DFT results

a-InGaZnO (In:Ga:Zn = 10:1:1), O atom (neighbours Ga at 1.86 Å (which has 4 O), In at 2.03 Å (5 O), In at 2.10 Å (6 O)), pristine, quenched model 7 | r2SCAN ΔSCF (remark: not checked against measurements; a learned potential made the glass) | E$_{B}$(O 1s) − ⟨E$_{B}$(O 1s, defect-free film)⟩: 0.18 eV
In-terminated InP(001) capped with Al$_{2}$O$_{3}$, O atom (bonded to 1 P at 1.70 Å and 2 Al at 1.93 to 1.94 Å; bonded to the added P; 0.9 Å into the amorphous Al2O3 from the interface) at P on In's site (charge 0; 0.4 Å into the InP from the interface) in a stack | r2SCAN ΔSCF on HSE06 geometries (remark: atoms' shifts narrowly missed their lab check; one small model of the interface; this charge may be bound only by the small cell) | E$_{B}$(O 1s, with defect) − E$_{B}$(O 1s, same atom without defect): 1.30 eV
α-cristobalite SiO$_{2}$ (101) with silanol number α$_{OH}$ = 4.9 nm⁻² (single silanols), O atom (in Cl2HO3Si; bonded to 2 O) of the adsorbed product of the step O-SiHCl2* + O3 → O-SiCl2(OOOH)* (earlier: SiHCl3 binds at O-H and loses Cl as HCl), coverage = 0.61/nm2 | PBEsol ΔSCF on r2SCAN+rVV10 geometries (remark: not checked against measurements; the product may have lower forms; less sure, as electrons probably drifted into a level that the hole pulls down) | O 1s BE shift relative to gas-phase O$_{3}$, O bonded to 2 O: -6.13 eV
bilayer of a-HfO$_{2}$ on top of a-In$_{3}$GaZn$_{2}$O$_{8}$, added O atom (bonded to 3 Hf at 2.13 to 2.23 Å; 2.8 Å into the amorphous HfO2 from the interface) at interstitial O (charge 0; 2.8 Å into the amorphous HfO2 from the interface) in a stack | r2SCAN ΔSCF on HSE06 geometries (remark: atoms' shifts narrowly missed their lab check; one small model of the interface; includes a wider rearrangement of the stack; atoms move off their sites) | O 1s core-electron binding energy shift (ΔCEBE), zeroed at the interior average of the amorphous HfO$_{2}$ film without the defect: -0.15 eV
amorphous In-Ga-Zn oxide (In:Ga:Zn = 2:1:2), O atom (of a hydroxyl; neighbours Ga at 1.96 Å (which has 5 O), In at 2.26 Å (6 O), In at 2.26 Å (6 O); H at 1.004 Å; 1.0 Å from the defect) at interstitial H (charge +1; as a hydroxyl; nearest metals Ga at 2.5 Å, Ga at 2.5 Å, Zn at 2.6 Å, In at 2.7 Å and In at 2.7 Å) | LAK ΔSCF on r2SCAN geometries (remark: a learned potential made the glass; includes a lasting rearrangement of the glass; without the cell's charged background, about 0.2 eV higher per unit of positive charge) | E$_{B}$(O 1s) − ⟨E$_{B}$(O 1s, defect-free film)⟩: 1.80 eV
single-layer WSe$_{2}$ with an amorphous HfO$_{2}$ overlayer, O atom (bonded to 1 H at 0.99 Å and 3 Hf at 2.23 to 2.52 Å; bonded to the added H; 6.7 Å into the amorphous HfO2 from the interface) at interstitial H (charge +1; 6.7 Å into the amorphous HfO2 from the interface) in a stack | HSE06 ΔSCF on HSE06+D3(BJ) geometries (remark: atoms' shifts narrowly missed their lab check; one small model of the interface; includes a wider rearrangement of the stack) | O 1s core-electron binding energy shift (ΔCEBE), zeroed at the interior average of the amorphous HfO$_{2}$ film without the defect: 1.55 eV
clean Cu(100) surface, O atom (bonded to H and C, and to 2 Cu of the surface) of intact adsorbed iPrOH, coverage = 0.99/nm2 | RPBE ΔSCF on r2SCAN+rVV10 geometries (remark: not checked against measurements) | core-level O 1s binding-energy shift (relative to O bonded to H and C in gaseous iPrOH, after adding the adsorbate-free surface's work function): -0.75 eV
cubic Y2O3 [Ia-3], Ge on Y's site next to a vacancy of Y, charge -2, on the Y site with 6 O at 2.28 Å and the Y site with 6 O at 2.25 to 2.33 Å, atom: O with 3 Y at 2.13 to 2.24 Å, 2.6 Å from the defect | HSE06 ΔSCF on r2SCAN geometries (remark: such values missed their lab check) | binding-energy shift of the O 1s photoemission peak from its position in the defect-free material: -1.30 eV
W(110)/a-SiO$_{2}$/W(110) (+1.8 O/nm²), O atom (bonded to 1 Si at 1.60 Å and 1 Al at 1.72 Å with an angle of 123°; bonded to the added Al; 4.2 Å into the amorphous SiO2 from the electrode's outer plane) at Al on Si's site (3.0 Å into the amorphous SiO2 from the electrode's outer plane) in a stack | PBEsol ΔSCF on r2SCAN geometries (remark: atoms' shifts narrowly missed their lab check; one small model of the interface; the stack has a lower, rebuilt form; includes a wider rearrangement of the stack) | E$_{B}$(O 1s, with defect) − E$_{B}$(O 1s, same atom without defect): -1.38 eV | initial-state O 1s binding energy shift relative to the same atom in the defect-free structure: -1.26 eV | screening part of the defect-induced O 1s core-level shift (same atom, with vs. without the defect): -0.12 eV
non-crystalline Ga-Zn oxide of metal composition Ga:Zn = 1:1, O atom (neighbours Ga at 1.87 Å (which has 4 O), Ga at 1.90 Å (3 O), Zn at 2.05 Å (4 O); 2.06 Å from the defect) at an O vacancy (charge 0; the missing O was bonded to 2 Ga and 1 Zn; nearest metals Ga at 1.4 Å, Zn at 1.9 Å, Ga at 2.0 Å, Ga at 3.3 Å and Ga at 3.4 Å) | r2SCAN ΔSCF (remark: not checked against measurements; a learned potential made the glass) | E$_{B}$(O 1s) − ⟨E$_{B}$(O 1s, defect-free film)⟩: -0.46 eV
a-InGaZnO (In:Ga:Zn = 1:4:1), O atom (neighbours Ga at 1.87 Å (which has 4 O), Ga at 1.94 Å (4 O), Ga at 2.07 Å (5 O), In at 2.43 Å (6 O); 3.42 Å from the defect) at an O vacancy holding one H (charge +1; as H on metal; the missing O was bonded to 1 In, 1 Ga and 2 Zn; nearest metals Zn at 1.9 Å, Zn at 1.9 Å, In at 2.2 Å, Ga at 2.5 Å and Ga at 3.6 Å) | HSE06 ΔSCF on r2SCAN geometries (remark: not checked against measurements; a learned potential made the glass; without the cell's charged background, about 0.2 eV higher per unit of positive charge) | E$_{B}$(O 1s) − ⟨E$_{B}$(O 1s, defect-free film)⟩: 0.90 eV
a-InGaZnO (In:Ga:Zn = 1:3:2), O atom (neighbours Ga at 1.93 Å (which has 4 O), Ga at 1.93 Å (4 O), Zn at 1.99 Å (4 O), Zn at 2.16 Å (4 O); 1.76 Å from the defect) at an O vacancy (charge +2; the missing O was bonded to 1 In, 1 Ga and 2 Zn; nearest metals Ga at 2.0 Å, Zn at 2.1 Å, Zn at 2.5 Å, In at 2.7 Å and Ga at 3.5 Å) | r2SCAN ΔSCF (remark: not checked against measurements; a learned potential made the glass; includes a lasting rearrangement of the glass; without the cell's charged background, about 0.2 eV higher per unit of positive charge) | E$_{B}$(O 1s) − ⟨E$_{B}$(O 1s, defect-free film)⟩: 0.96 eV
monoclinic Ga$_{2}$O$_{3}$, Ti–O complex ($\mathrm{Ti_{Ga}}$–$\mathrm{O_{i}}$), charge +1, on the Ga site with 6 O at 1.94 to 2.07 Å and the O site with 3 Ga at 1.84 to 1.94 Å, atom: O with 1 O at 1.50 Å, 1 Ti at 2.00 Å and 1 Ga at 2.08 Å, part of the defect | PBEsol ΔSCF on r2SCAN geometries (remark: such values missed their lab check; less sure, as charge may have moved towards the hole) | O 1s binding energy minus its site-averaged value in the defect-free lattice: 1.93 eV
cubic Sc$_{2}$O$_{3}$ [#206], Zr–vacancy complex ($\mathrm{Zr_{Sc}}$–$\mathrm{Vac_{Sc}}$), charge -2, on the Sc site with 6 O at 2.12 Å and the Sc site with 6 O at 2.08 to 2.16 Å, atom: O with 2 Sc at 2.02 to 2.03 Å and 1 Zr at 2.06 Å, 2.1 Å from the defect | r2SCAN ΔSCF (remark: such values missed their lab check) | binding-energy shift of the O 1s photoemission peak from its position in the defect-free material: -0.74 eV | initial-state contribution to the O 1s core-level shift relative to the perfect crystal: -0.71 eV | final-state contribution to the O 1s core-level shift relative to the perfect crystal: -0.03 eV
amorphous In-Ga-Zn oxide (In:Ga:Zn = 3:2:1), O atom (neighbours In at 2.06 Å (which has 6 O), In at 2.13 Å (5 O), Zn at 2.14 Å (5 O), In at 2.37 Å (4 O); 3.51 Å from the defect) at an O vacancy holding one H (charge -1; as H on metal; the missing O was bonded to 2 In, 1 Ga and 1 Zn; nearest metals Ga at 1.6 Å, In at 2.1 Å, In at 2.2 Å, Zn at 2.9 Å and Zn at 3.0 Å) | HSE06 ΔSCF on r2SCAN geometries (remark: not checked against measurements; a learned potential made the glass; it may ionize in a larger cell; metals trap two of the electrons, and in HSE06 such forms are almost never as stable as charge +1; without the cell's charged background, about 0.2 eV higher per unit of positive charge) | E$_{B}$(O 1s) − ⟨E$_{B}$(O 1s, defect-free film)⟩: -0.81 eV
bare (0001) β-Si$_{3}$N$_{4}$, O atom (in C4H10AlO; bonded to C and Al, and to Si of the surface) of the adsorbed product of the step AlMe2(OiPr) → AlMe(OiPr)* + Me*, coverage = 0.67/nm2 | r2SCAN ΔSCF on r2SCAN+rVV10 geometries (remark: not checked against measurements; the surface is metastable, as it has a lower form; the product may have lower forms) | O 1s binding energy shift relative to O bonded to C and Al in gas-phase AlMe2(OiPr): 1.57 eV | initial-state part of the O 1s shift (relative to O bonded to C and Al in gaseous AlMe2(OiPr)): 2.80 eV | final-state (screening) part of the O 1s shift (relative to O bonded to C and Al in gaseous AlMe2(OiPr)): -1.23 eV
amorphous In-Zn oxide (In:Zn = 1:3), O atom (neighbours Zn at 1.97 Å (which has 4 O), Zn at 2.11 Å (4 O), In at 2.18 Å (5 O), In at 2.26 Å (6 O); 2.54 Å from the defect) at interstitial H (charge -1; as H on metal; nearest metals Zn at 1.6 Å, In at 1.9 Å, Zn at 2.4 Å, Zn at 3.1 Å and Zn at 3.4 Å) | HSE06 ΔSCF on r2SCAN geometries (remark: not checked against measurements; a learned potential made the glass; usually not the lowest form at this charge; without the cell's charged background, about 0.2 eV higher per unit of positive charge) | E$_{B}$(O 1s) − ⟨E$_{B}$(O 1s, defect-free film)⟩: -0.82 eV
bilayer of a-SiO$_{2}$ on top of a-InGaZnO$_{4}$, O atom (bonded to 2 O at 1.40 to 1.41 Å with an angle of 107°; bonded to the added O; 6.2 Å into the amorphous InGaZnO4 from the other interface) at interstitial O (charge +2; 6.2 Å into the amorphous InGaZnO4 from the interface) in a stack | r2SCAN ΔSCF on HSE06 geometries (remark: atoms' shifts narrowly missed their lab check; one small model of the interface; includes a wider rearrangement of the stack; an unsure alignment; atoms move off their sites) | E$_{B}$(O 1s, with defect) − E$_{B}$(O 1s, same atom without defect): 5.42 eV
amorphous Ta2O5 between TiN(001) electrodes with 5.2 more O per nm², O atom (bonded to 1 Ti at 1.84 Å and 1 Ta at 1.92 Å with an angle of 153°; 3.5 Å from the defect's centre; 2.0 Å into the amorphous Ta2O5 from the electrode's outer plane) at interstitial H (2.4 Å into the amorphous Ta2O5 from the electrode's outer plane) in a stack | PBEsol ΔSCF on r2SCAN geometries (remark: atoms' shifts narrowly missed their lab check; one small model of the interface) | E$_{B}$(O 1s, with defect) − E$_{B}$(O 1s, same atom without defect): 0.32 eV | initial-state O 1s binding energy shift relative to the same atom in the defect-free structure: 0.21 eV | screening part of the defect-induced O 1s core-level shift (same atom, with vs. without the defect): 0.11 eV
bilayer of a-Al$_{2}$O$_{3}$ on top of a-In$_{3}$GaZn$_{2}$O$_{8}$, O atom (bonded to 1 H at 0.98 Å, 1 Ga at 1.97 Å, 1 Zn at 2.02 Å and 1 In at 2.42 Å; bonded to the added H; 1.6 Å into the amorphous In3GaZn2O8 from the interface) at an In vacancy with added H (charge +1; spin moment 1 μB; 1.6 Å into the amorphous In3GaZn2O8 from the interface) in a stack | PBEsol ΔSCF on HSE06 geometries (remark: atoms' shifts narrowly missed their lab check; one small model of the interface; the mean of any spin-split line; the passivant doesn't stay bonded at the defect) | E$_{B}$(O 1s, with defect) − E$_{B}$(O 1s, same atom without defect): 2.08 eV
non-crystalline Ga-Zn oxide of metal composition Ga:Zn = 5:1, O atom (neighbours Ga at 1.86 Å (which has 4 O), Ga at 1.90 Å (5 O), Ga at 1.99 Å (5 O)), pristine, quenched model 5 | LAK ΔSCF on r2SCAN geometries (remark: not checked against measurements; a learned potential made the glass) | E$_{B}$(O 1s) − ⟨E$_{B}$(O 1s, defect-free film)⟩: 0.26 eV
amorphous In-Ga-Zn oxide (In:Ga:Zn = 3:1:2), O atom (neighbours Ga at 1.83 Å (which has 4 O), In at 2.11 Å (5 O), Zn at 2.18 Å (4 O), In at 2.33 Å (6 O); 1.65 Å from the defect) at an O vacancy (charge +2; the missing O was bonded to 1 In, 2 Ga and 1 Zn; nearest metals Zn at 2.2 Å, Ga at 2.3 Å, Ga at 2.4 Å, In at 2.5 Å and Zn at 3.4 Å) | r2SCAN ΔSCF (remark: not checked against measurements; a learned potential made the glass; without the cell's charged background, about 0.2 eV higher per unit of positive charge) | E$_{B}$(O 1s) − ⟨E$_{B}$(O 1s, defect-free film)⟩: 0.73 eV
bare Ru(0001), O atom (bonded to C and Ti, and to Ru of the surface; one of 3 alike) of intact adsorbed Ti(OiPr)4, coverage 0.63 per nm² | r2SCAN ΔSCF on r2SCAN+rVV10 geometries (remark: not checked against measurements) | core-level O 1s binding-energy shift (relative to O bonded to C and Ti in gaseous Ti(OiPr)4, after adding the adsorbate-free surface's work function): 0.35 eV | initial-state part of the O 1s shift (relative to O bonded to C and Ti in gaseous Ti(OiPr)4, after adding the adsorbate-free surface's work function): 2.64 eV | final-state (screening) part of the O 1s shift (relative to O bonded to C and Ti in gaseous Ti(OiPr)4, after adding the adsorbate-free surface's work function): -2.29 eV
bilayer of a-Al$_{2}$O$_{3}$ on top of a-InGaZnO$_{4}$, O atom (bonded to 1 H at 0.97 Å and 1 Sn at 1.96 Å with an angle of 109°; bonded to the added H and Sn; 1.1 Å into the amorphous InGaZnO4 from the interface) at Sn on Ga's site with added H (charge +2; 1.1 Å into the amorphous InGaZnO4 from the interface) in a stack | r2SCAN ΔSCF on HSE06 geometries (remark: atoms' shifts narrowly missed their lab check; one small model of the interface; includes a wider rearrangement of the stack) | O 1s core-electron binding energy shift (ΔCEBE), zeroed at the interior average of the amorphous InGaZnO$_{4}$ film without the defect: 1.75 eV